DFT results

1. amorphous SiO2 with 4.1 OH per nm², etch step (*O)2Si(OH)2 + HF(g) → (*O)2SiF(OH) + H2O(g) (HF replacing OH, with a neighbouring group of the surface as the proton's relay), at a site where one Si atom starts bonded to O at 1.60, O at 1.63, O at 1.64, O at 1.64 Å, 1.45 nm² cell: transition-state theory on HSE06-D3(BJ)//r2SCAN+rVV10 (remark: r2SCAN+rVV10 missed its lab check on barriers; one patch of a glass that a learned potential made; one site of one small amorphous model; the surface is metastable, as it has a lower form) log10 of the gas-surface reaction rate per open site in s⁻¹ at 1 Torr and 250 °C, gas phase as the initial state -0.4, log10 of the gas-surface reaction rate per open site in s⁻¹ at 1 Torr and 600 °C, gas phase as the initial state 0.4, lg(k/s⁻¹) at 25 °C, reactant already adsorbed -4.0, lg(k/s⁻¹) at 250 °C, reactant already adsorbed 2.5, lg(k/s⁻¹) at 600 °C, reactant already adsorbed 5.9
2. Si(111) with one H bonded to every outermost Si atom, etch step (*Si)3SiF + HF(g) → (*Si)2SiF2 + *SiH (HF breaking the Si-Si back bond), 1.15 nm² slab cell: transition-state theory on ωB97M-V//r2SCAN+rVV10 (remark: r2SCAN+rVV10 missed its lab check on barriers) log10 of the gas-surface reaction rate per open site in s⁻¹ at 1 Torr and 25 °C, gas phase as the initial state -24.8, log10 of the gas-surface reaction rate per open site in s⁻¹ at 1 Torr and 250 °C, gas phase as the initial state -12.9, log10 of the gas-surface reaction rate per open site in s⁻¹ at 1 Torr and 600 °C, gas phase as the initial state -6.4, lg(k/s⁻¹) at 25 °C, reactant already adsorbed -19.6, lg(k/s⁻¹) at 250 °C, reactant already adsorbed -6.1
3. clean Si(001)-2×1, reaction H2O(g) → OH* + H* (dissociative adsorption) at neighbouring atoms of two dimers in one row (bare Ge and bare Ge), 2.36 nm² cell: transition-state theory on HSE06-D3(BJ)//r2SCAN+rVV10 (remark: r2SCAN+rVV10 missed its lab check on barriers; a state with two lone dangling bonds may have a lower, spin-polarized form) common logarithm of the barrier-crossing frequency per free site, in s⁻¹, from the gas at 1 Torr and 400 °C -0.1, common logarithm of the barrier-crossing frequency per free site, in s⁻¹, from the gas at 1 Torr and 600 °C 0.4, common logarithm of the barrier-crossing frequency per free site, in s⁻¹, from the gas at 1 Torr and 800 °C 0.8, common logarithm of the barrier-crossing frequency per free site, in s⁻¹, from the gas at 1 Torr and 1000 °C 1.1